Computed values

| Crystal | Space group | System | Method | Computed energy band gap [eV] |
|---|---|---|---|---|
| Sr₄Ir₂Cd₃In | No. 8 | - | r2SCAN | 0.00 |
| AgSn(100) surface | No. 87 | 10.6 Å slab | PBEsol | 0.00 |